Computed values

With PBEsol (partly with r2SCAN force constants) + T-matrix and Boltzmann transport, we obtain for F_C in 4H-silicon carbide (4H structure at 300 K, F displaced from the hexagonal carbon site on relaxation, defect charge +1, 1×10²⁰ defects per cm³, relaxation time approximation excluding scattering by free carriers) (remark: the same calculation in r2SCAN missed its lab check on dopants that give free carriers; the defect's scattering is probably a little low; from a small supercell, whose images affect the defect strongly; rough, as an atom is too loosely held to be harmonic) a phonon frequency at 50% thermal conductivity accumulation of 2.6 THz and a MFP at the 50% point of the phonon thermal conductivity accumulation function of 1100 nm.